Calculated properties

bare wurtzite ZnO(10-10), etch step CH2F2(g) → CH2F (on 1 O and 1 Zn) + F (on 1 Zn), with the surface's Zn-O formed, and Zn-O parted (CH2F2 breaking its C-F bond), 1.34 nm² cell / r²SCAN+rVV10 / fluorine–carbon separation in the transition state for the bond that breaks: 1.93 Å / TS imaginary frequency (lower bound): 412 cm-1
bare Si(111), with adatoms and rest atoms (2×2), etch step COF2(g) → COF (on 1 Si) + F (on 1 Si) (COF2 breaking its C-F bond), 1.54 nm² cell / r²SCAN+rVV10 (remark: other bonds change too; the saddle covers only a later part of the step) / interatomic F-C distance in the activated complex (bond cleaved by the reaction): 1.62 Å / lower bound on the magnitude of the transition-state imaginary frequency: 140 cm-1